Computed values

| Crystal | Theory | Remark | Result |
|---|---|---|---|
| RuAl(100) [Pm$\bar{3}$m] on a Ga$_2$O$_3$(100) [C2/m] substrate | r2SCAN+rVV10 | this method failed a lab check: work of separation | work of separation 2.27 J m⁻² |
| SrGeTeO$_6$(11$\bar{2}$2) [P312]/Ag$_5$SbS$_4$(110) [Cmc2$_1$] interface | r2SCAN+rVV10 with HSE06 band edges | - | valence band offset of SrGeTeO$_6$ with respect to Ag$_5$SbS$_4$ -2.37 eV; conduction band offset of SrGeTeO$_6$ with respect to Ag$_5$SbS$_4$ 1.39 eV |
| In$_{0.25}$Al$_{0.6875}$Ga$_{0.0625}$As/ZnSe$_{0.75}$Te$_{0.25}$, coherently strained to (110)-oriented ZnSe$_{0.75}$Te$_{0.25}$ | HSE06 + spin-orbit coupling | - | valence band offset of In$_{0.25}$Al$_{0.6875}$Ga$_{0.0625}$As with respect to ZnSe$_{0.75}$Te$_{0.25}$ 0.296 eV; computed bandgap of In$_{0.25}$Al$_{0.6875}$Ga$_{0.0625}$As 1.91 eV; computed bandgap of ZnSe$_{0.75}$Te$_{0.25}$ 1.94 eV |
| ScPt$_3$(110) [Pm$\bar{3}$m] on a CaF$_2$(110) [Fm$\bar{3}$m] substrate | r2SCAN+rVV10 | this method failed a lab check: work of separation | work of separation 1.41 J m⁻² |